First-principles data

With r2SCAN, we obtain for Hf2 Rh3 Zr1 [P4/mmm, tetragonal] an interband ε2 (0.5 eV) of 77, an interband ε2 (0.75 eV) of 70, an interband ε2 (1 eV) of 36, an interband ε2 (1.25 eV) of 21, an interband ε2 (1.5 eV) of 18 and an interband ε2 (2 eV) of 13.
With r2SCAN, we obtain for La1 Pd3 Y1 [Cmcm, orthorhombic] an interband ε2 (0.5 eV) of 66, an interband ε2 (0.75 eV) of 36, an interband ε2 (1 eV) of 22, an interband ε2 (1.25 eV) of 19, an interband ε2 (1.5 eV) of 16 and an interband ε2 (2 eV) of 15.
Calculations on Pt4 Ti3 Zn2 [C2/m, monoclinic] with r2SCAN yield an interband ε2 (3 eV) of 15 and an interband ε2 (5 eV) of 12.
Calculations on Ag1 Cu6 Sn1 [P-6m2, hexagonal] with r2SCAN yield an interband ε2 (3 eV) of 8.5 and an interband ε2 (5 eV) of 6.1.